Calculated properties

| formula | space group | case | functional | remark | result |
|---|---|---|---|---|---|
| monoclinic Mo7V5 | C2/m | (1 0 0) face, film 19.4 angstroms in thickness | r²SCAN | - | density of states within about 0.2 eV of the Fermi level 0.703 states/eV per atom |
| tetragonal Ga2Au2Ba | I4/mmm | (1 0 0) face, film 9.1 angstroms in thickness | GGA-PBEsol | - | density of states within about 0.2 eV of the Fermi level 0.711 states/eV per atom |
| rhombohedral InTi2N | R3m | (11-20) face, film 4.6 angstroms in thickness | r2SCAN+SOC | - | density of states within about 0.2 eV of the Fermi level 0.449 states/eV per atom |
| TaNiCu | P-6m2 | - | HSE | - | density of states within about 0.2 eV of the Fermi level 0.531 states/eV per atom; mean Fermi velocity 6.182 10⁵ m/s |
| tetragonal W4V5Nb | P4/mmm | (1 1 0) face, film 6.5 angstroms in thickness | MS-B86bl | doubtful | density of states within about 0.2 eV of the Fermi level 1.111 states/eV per atom |
| rhombohedral NbZr3Te8 | R-3m | 2D slab, thickness 1 layer | BEEF-vdW | doubtful | density of states within about 0.2 eV of the Fermi level 0.283 states/eV per atom |
| tetragonal In3Zn2 | P4/mbm | (1 0 0) face, film 10.8 angstroms in thickness | DFT-LDA | doubtful | density of states within about 0.2 eV of the Fermi level 0.414 states/eV per atom |
| tetragonal MnTa4Si | P4/mcc | (1 0 1) face, film 7.8 angstroms in thickness | TASK | - | density of states within about 0.2 eV of the Fermi level 0.697 states/eV per atom |